DFT results

r²SCAN predicts that Al1 Nb2 O8 Sc1 (P2, No. 3) has a density of 4.918 g/cm³, a mean distance to the nearest neighbour of 1.917 Å, a lattice constant a of 4.669 Å, a lattice constant b of 5.595 Å, a lattice constant c of 4.987 Å and a β of the conventional cell of 90.25 °.
r²SCAN gives ordered Mg0.5Zn0.5SiP2 (I-4, No. 82) a density of 2.813 g/cm³, a mean distance to the nearest neighbour of 2.302 Å, a lattice constant a of 5.526 Å, a lattice constant c of 10.43 Å and a mean distance from the Mg site to its 4 nearest neighbours of 2.498 Å.
r²SCAN gives RhAu2Zn4 (I4/mmm) a density of 11.23 g/cm³, a mean distance to the nearest neighbour of 2.673 Å, a lattice constant a of 5.567 Å, a lattice constant c of 7.235 Å and a mean distance from the Au site to its 12 nearest neighbours of 2.849 Å.
r²SCAN gives zinc-blende ZnS (F-43m) (+2% biaxial strain in the (110) plane) a density of 4.037 g/cm³, a mean distance to the nearest neighbour of 2.345 Å, a shortest distance from S to its first shell of neighbours of 2.345 Å, a longest distance from S to its first shell of neighbours of 2.362 Å and a strain normal to the (110) plane of -1.409 %. When unstrained ZnS (F-43m) is measured, the density is 4080 kg/m³ (polycrystal, standard CVD).